First-principles data

NV⁻ in diamond at (+2, +2, +2)% strain was studied in r²SCAN with broken-symmetry determinants, where its energy of the S = 0 state relative to the S = 1 state equals 0.28 eV.
the neutral VV center in 3C-SiC with Ge at the cap site and Sn at the back site under (+0.5, +0.5, +0.5)% strain was studied in r²SCAN energies of spin-polarised determinants, where its energy of the S = 0 state relative to the S = 1 state equals 0.14 eV.